First-principles data

compound, symmetry, functional, remark, result
"Pd3B(001)/AlGaN2(100) [wurtzite (11-20)] stack, coincidence cell 3", -, r2SCAN+rVV10, this method failed a lab check: work of separation, work of separation 2.42 J/m²
tetragonal ZrHf3YCa2LiO12, No. 76, DFT (r2SCAN), -, volume 12.5 Å³/atom
InAs–Al0.6875Ga0.3125As0.3125Sb0.6875 heterointerface (substrate: InP(001)), -, HSE06 with spin–orbit coupling, -, electron barrier from the first layer into the second 1.14 eV; hole barrier from the first layer into the second -0.168 eV; computed first layer's gap 0.319 eV; computed second layer's gap 1.29 eV
YGe3(001)/BAs(111)B stack, -, r2SCAN+rVV10, this method failed a lab check: work of separation, work of separation 1.79 J/m²
P63mc BeO(10-10) on I4/mmm Rb2CaH4(001), -, r2SCAN+rVV10 with HSE06 band edges, -, valence offset (film less substrate) -1.15 eV; conduction offset (film less substrate) 4.02 eV
monolayer ZrSe2 on Tl(10-10), -, r2SCAN+rVV10, -, unrelaxed work of separation 0.529 J/m²; spacing 2.79 Å; work function of the contact 3.69 eV; change of vacuum level on adding the sheet 1.38 eV
Li3Sb(111)/La2O2S(0001) stack, -, r2SCAN+rVV10, -, work of separation 0.858 J/m²; shortest distance across 1.85 Å; interface dipole 0.641 eV
P63mc Ru7B3(11-20) on P42/mnm ZnF2(100), -, r2SCAN+rVV10, -, shortest distance across 1.47 Å; interface dipole -1.34 eV